crystal	system	theory	remark	difference in gas-referenced transition-state energy between the covered and clean surfaces (covered − clean) [eV]
decomposition of surface-bound (CH3)2NNH2 to surface-bound CH3N(CH2)NH2 and H on Mo(110) with 1.7 coadsorbed C6H6 per nm²	1.75 nm² of surface per periodic cell	optB88-vdW//rev-vdW-DF2	the same calculation in rev-vdW-DF2 missed its lab check on clean surfaces' barriers; the clean surface's cell may differ in width	0.26
breakup of surface-bound Rh(CH2CHCH2)3 into adsorbed Rh(CH2CHCH2)2 and CH2CHCH2 fragments on the (211) face of rhodium already carrying 7.3 CO per square nanometer	1.78 nm² of surface per periodic cell	r2SCAN+rVV10//rev-vdW-DF2	the same calculation in rev-vdW-DF2 missed its lab check on clean surfaces' barriers; the slab's lower magnetic state isn't used; it binds differently on the clean surface; the clean surface's value is doubtful	1.52
reaction HCOOH* → HCO* + OH* on Ru(10-15) precovered with 1.2 dmpd per nm²	1.69 nm² cell, dmpd: 2,4-dimethylpentadienyl	RPBE//rev-vdW-DF2	the clean surface's cell may differ in width	0.13
conversion of adsorbed CH3CH2OH to adsorbed CH3CHOH plus adsorbed hydrogen on Ir(111) covered beforehand by 1.9 hfac per nm²	1.61 nm² cell, hfac: hexafluoroacetylacetonate	RPBE//rev-vdW-DF2	the barrier may be too high, as the path starts above the reactants' lowest state; the clean surface's cell may differ in width	0.46